Simulation summary

## Mg2CdZnO4 (space group P3m1), P3m1 order with 20% unlike pairs
MACE-MPA-0 (machine-learned potential) results
energy measured from that of the P3m1 ordering with an unlike-pair fraction of 40%: 9.060 meV per atom